Simulation summary

Calculations on CH₃OH on Si-terminated RhSi(011) (MnP prototype, axes b < a < c) with rev-vdW-DF2 (remark: this method missed its lab check on binding energies) yield a harmonic ΔG_ads at 200 °C, 10 Pa of 0.30 eV, a harmonic ΔG_ads at 300 °C, 10 Pa of 0.54 eV and a harmonic ΔG_ads at 400 °C, 10 Pa of 0.77 eV.
With r2SCAN+rVV10, we obtain for a C atom (in a molecule with no bond to the surface; bonded to H, O and 2 C) of intact adsorbed iPrOH on Si(100)-(2×1), with one OH and one H on each dimer, and every OH on the same side of the row (coverage 0.85 per nm²) a C–H bond length of 1.10 Å, a C–O bond length of 1.44 Å, a lower end of the C–C bond-length range of 1.51 Å, a length of the longest carbon–carbon bond of 1.52 Å and a height h above the top non-H atom of the adsorbate-free slab of 1.6 Å.
With DFT (LDA), we obtain for AlN (wurtzite), Ca content 16.7% and Zr content 16.7% of cation sites ((0001) film, equibiaxial strain -1%, one SQS realization (Al₃₂Ca₈Zr₈N₄₈), single polarization domain) (remark: not checked against measurements) a C11 of 270 GPa, a C12 of 141 GPa, a C13 of 126 GPa, a C33 of 227 GPa and a C44 of 71 GPa.
With DFT (r2SCAN), we obtain for hexagonal YPt₂Sn intermetallic (P6₃/mmc, no. 194) (r2SCAN-optimized geometry) a ρλ along the a axis at constant λ of 12.0 ×10⁻¹⁶ Ω m², a c-axis ρ₀λ figure of merit in the constant-mean-free-path approximation of 26.4 ×10⁻¹⁶ Ω m² and a product of bulk resistivity and electron mean free path ρ_0λ (constant λ, conductivity averaged over directions) of 14.7 ×10⁻¹⁶ Ω m².
Calculations on CH₃C(CH₂)C(CH₃)CH₂O* dissociation to CH₃C(CH₂)C(CH₃)CHO* + H* at the (101̄5) surface of ruthenium with optB88-vdW//rev-vdW-DF2 (remark: not checked against measurements) yield a reaction energy with each species adsorbed separately of -0.69 eV.
Calculations on thermal ALD of NiSi2 on Si-terminated NiSi2(111) from Ni(tmeda)Cl2, then SiH2I2 (doses: 10 Pa for 2 s then 100 Pa for 10 s, with 5 s purges, tmeda: tetramethylethylenediamine) with a mean-field microkinetic model on r2SCAN+rVV10//rev-vdW-DF2 (worse than guessing on published processes) (remark: this model missed its lab check; growth from the precursor alone may be false; the model has no sink for the precursor's carbon, so any that stays limits growth; the precursor may be bound too weakly, as this method favours another spin; saturation is unsure, as dense layers rebuild the surface; self-limited growth, off the film's composition) yield a net Ni GPC at 400 °C of 0.95 atoms/nm² and a net Si GPC at 400 °C of 0.48 atoms/nm².
Calculations on gaseous 2-C5F8 (name: octafluoro-2-pentyne) with B2GP-PLYP-D3(BJ)//ωB97X-D3(BJ) (remark: not checked against measurements) yield a vertical detachment energy of the anion of 2.40 eV.
Calculations on the reaction Ru(EtCp)2 → C14H17Ru* + H* (by C-H scission; Ru(EtCp)2 = bis(ethylcyclopentadienyl)ruthenium) at a full inhibitor layer of acetylacetone (enol) (bound by Hacac → C5H7O2* + ½ H2; 2.7 per nm²), less one molecule per cell, on bare (111) face of copper (1.48 nm² supercell, gas pressure 10 Pa) with transition-state theory on optB88-vdW//r2SCAN+rVV10 (remark: not checked against measurements; the inhibitors move aside, over an unknown barrier; with estimated vibrations) yield an activation energy for reaction out of the adsorbed state from the Arrhenius equation at 250 °C of 1.82 eV, a log k (base 10, k in s⁻¹) for the surface reaction from the adsorbed state at 250 °C of -3.6, a decadic logarithm of the reverse reaction rate constant, k in s⁻¹, at 250 °C of 8.3 and a base-10 logarithm of the reactive sticking coefficient, 250 °C of -12.2.
Calculations on the reaction Hf(NMe2)4 → HfC8H24N4(H)* (in which the surface's O-H bond parts, with what it took from the surface in brackets; Hf(NMe2)4 = tetrakis(dimethylamido)hafnium) at a full inhibitor layer of benzenethiol (bound by PhSH + OH* → C6H5S* + H2O; 4.2 per nm²), less one molecule per cell, on amorphous HfO₂ surface with an OH density of 6.7 nm⁻² (1.19 nm² surface unit cell) with rev-vdW-DF2//r2SCAN+rVV10 (remark: not checked against measurements; an unconfirmed saddle; one patch of a glass that a learned potential made) yield an energy of the transition state with respect to the separated reactants of -0.54 eV, an activation barrier relative to the adsorbed state of 0.19 eV and an increase in TS energy caused by the inhibitor, relative to the uninhibited surface, each at its best site of 1.33 eV.
With HSE06 (partly with r2SCAN force constants) + T-matrix and Boltzmann transport, we obtain for Ga-site Zr in β-Ga₂O₃ (C2/m, no. 12) (octahedral Ga site, +1 charge state, free-carrier scattering neglected, defect concentration 1×10²⁰ cm⁻³) (remark: the same calculation in r2SCAN missed its lab check on dopants that give free carriers) a ⟨τ_ph-def⁻¹⟩ at 1.5 THz (mass difference only) of 0.044 ns⁻¹, a ⟨τ_ph-def⁻¹⟩ at 2 THz (mass difference only) of 0.18 ns⁻¹, a ⟨τ_ph-def⁻¹⟩ at 3 THz (mass difference only) of 1.3 ns⁻¹, a ⟨τ_ph-def⁻¹⟩ at 4 THz (mass difference only) of 8.5 ns⁻¹ and a ⟨τ_ph-def⁻¹⟩ at 6 THz (mass difference only) of 5.6 ns⁻¹.
Calculations on the reaction O-GaMe2* + H2O → O-GaMe(OH)* + CH4 (co-reactant's ligand exchange; following O-H* + GaMe3 → O-GaMe2* + CH4; the grafted Ga is bonded to two O of the surface) on amorphous InGaZnO₄ surface with an OH density of 6.9 nm⁻² (surface cell area 1.16 nm²) with RPBE//r2SCAN+rVV10 (remark: not checked against measurements; one patch of a glass that a learned potential made) yield an E_ads before reaction (negative = bound) of -0.20 eV and an overall reaction energy at the best site found, separated reactants to separated products of -1.12 eV.
With PBE0-D3(BJ) on r2SCAN+rVV10 geometries, we obtain for the reaction B-O + HCl → B-Cl + H-O of one molecule with one B-O bond in BPSG with an atomic ratio B:P:Si = 3:2:14 (modeled as Si₂₈B₆P₄O₇₅) (one reaction site chosen for a low transition state: 1.37 Å bond, attacked B 3-fold coordinated by O, leaving O linked to 1 B and 1 Si at 127° from the bond) (remark: the same calculation in r2SCAN+rVV10 missed its lab check on reaction energies; the glass is a bond-switching model; the attacked bond doesn't fully break) an energy of reaction from the separated gas molecule and glass, negative when energetically favored of 0.07 eV.
With DFT (r2SCAN), we obtain for Y on Ca's site in CaF2 (Fm-3m) (charge +1, atom: F with 1 Y at 2.28 Å and 3 Ca at 2.41 to 2.42 Å, 2.3 Å from the defect) a F Bader charge q (ground state) of -0.84 e and a F Bader charge variation ΔQ with respect to the perfect lattice of 0.01 e.
With r2SCAN+rVV10, we obtain for tetragonal (P42/nmc) HfO2 with In on 6.25% of the cation sites and compensating vacancies on 1.56% of the O sites (stress-free, one quasi-random Hf30In2O63 cell) (remark: not checked against measurements; the tetragonal cell is distorted, and is tetragonal only on average) an orientationally averaged ε_∞ of 4.70.
With hybrid DFT (HSE06), we obtain for Siᵢ diffusion in anatase O₂Ti (path: the lowest for long-range travel, charge +4) (remark: not checked against measurements) a minimum eigenvalue of ΔP_ij = P_ij(saddle) − ⟨P_ij(ground state)⟩, averaged over orientations, P being the elastic dipole tensor (positive for expansion) of -4.5 eV, a second-largest eigenvalue of the migration dipole tensor P_sad − ⟨P_gs⟩, ground state averaged over its orientations, positive sign for dilation of -2.4 eV and a highest principal value of the activation elastic dipole tensor (saddle point minus orientation-averaged ground state, positive for expansion) of -0.2 eV.
With ωB97X-D3(BJ), we obtain for the reactant complex of the gas-phase protolysis Al(CH3)2Cl + HCOOH → Al(HCOO)(CH3)Cl + CH4 (singlet) a r_H–C (bond formed during the reaction) of 4.14 Å and a Mayer bond order of the H–C bond formed in the reaction of 0.00.
Calculations on Si-site Sb in B20 RuSi (each chemical potential set to the energy per atom of the pure element) with r2SCAN with HSE06 band edges (remark: an unsure finite-size correction; not checked against measurements) yield a defect formation energy at mid-gap of 2.34 eV and a thermodynamically stable charge state at E_F = E_VBM + E_g/2 of 1 e.
Calculations on Si-site Ti in 4H-CSi (4H polytype, charge -1, spin 1/2, on the quasi-cubic site of Si, about C1 symmetry, nucleus: Si with 4 C at 1.83 to 1.90 Å, 3.08 Å from the atom with the most spin, mean of 2 alike) with PBEsol on HSE06 geometries (remark: not fully relaxed; sensitive to the k-mesh; rough, as it's sensitive to the k-mesh; the isotropic part lacks core polarization) yield an isotropic hyperfine constant a(²⁹Si) of -32.4 MHz and a ²⁹Si anisotropic HFCC A_aniso (A∥ = A_iso + 2A_aniso) of -0.67 MHz.
With PBE0-D3(BJ)/SMD//B3LYP-D4, we obtain for the Si-Ge bond-breaking step in wet etching of SiGe (modeled by the SiH₂(GeH₃)-GeH₃ cluster) by liquid water (in neat water with 3 additional explicit waters, associative route) (remark: this method missed its lab check; ωB97M-V's barriers for Ge and SiGe are far above those from measured etch rates) a free energy of activation ΔG_act (25 °C, max. rise from reactants or any prior minimum) of 113.0 kJ/mol and a log10 of the reaction rate per bond in 1/s from the Eyring equation for pure water at 25 °C of -7.0.
Calculations on Mo((CH3)3CN)2(N(CH3)2)2 adsorbed on Mo(110) precovered with 4.6 CN per nm² (1.75 nm² surface supercell) with RPBE//rev-vdW-DF2 (remark: the same calculation in rev-vdW-DF2 missed its lab check on clean surfaces; the surface itself rearranges; the layer rearranges into a higher form than its reference, and a lower one may exist) yield an adsorbate binding energy (negative = attractive) of 2.70 eV and an E_ads − E_ads(clean surface), positive if weaker of 3.14 eV.
Calculations on the isolated neutral Ca–Y diatomic system (minimum-energy electronic state among those found) with scalar-relativistic r2SCAN yield a splitting between the two lowest-energy electron configurations found (R = 0.25 Å) of 0.67 eV, a splitting between the two lowest-energy electron configurations found (R = 0.3 Å) of 0.04 eV, a splitting between the two lowest-energy electron configurations found (R = 0.35 Å) of 0.40 eV, a splitting between the two lowest-energy electron configurations found (R = 0.4 Å) of 0.61 eV, a splitting between the two lowest-energy electron configurations found (R = 0.45 Å) of 0.49 eV and a splitting between the two lowest-energy electron configurations found (R = 0.5 Å) of 0.57 eV.
Calculations on HCl adsorbed on zinc-blende ZnS(110), with one H2S for each top Zn, a third of them split into SH and H (coverage 0.82 × 10¹⁴ cm⁻², molecular state) with r2SCAN+rVV10 (remark: the surface is metastable, as it has a lower form; at best metastable, as a reacted form is lower in r2SCAN+rVV10) yield an energy cost of deforming the surface to its adsorbed geometry of 0.12 eV, an adsorbate deformation energy of 0.12 eV, an interaction energy between the distorted adsorbate and distorted surface of -0.70 eV, a nonlocal dispersion contribution to the adsorption energy of -0.12 eV, a zero-point energy change upon adsorption (ΔZPE) of 0.03 eV and a harmonic wavenumber of the highest-frequency adsorbate mode of 1797 cm⁻¹.
With DFT (r2SCAN), we obtain for Zr-site Al adjacent to H in an interstitial position in monoclinic ordered Hf₀.₅Zr₀.₅O₂ (Pc, no. 7) (polar orthorhombic phase, Hf and Zr in alternate (001) planes, charge 0, C1 symmetry, atom: the defect's H, with 1 O and 1 Hf as neighbours) (remark: further local modes may be missing) an Einstein wavenumber ν̃_E in the stiffest direction with the remaining atoms held fixed of 3372 cm⁻¹, an Einstein wavenumber along the intermediate principal axis (all other atoms fixed) of 1075 cm⁻¹ and a single-atom vibrational frequency in the softest direction with all other atoms frozen of 597 cm⁻¹.
With r2SCAN+rVV10, we obtain for a Cu monomer on Ag(111) (remark: this method missed its lab check on metal adatoms) a ΔE_ads from the free atom (negative = exothermic) of -2.754 eV.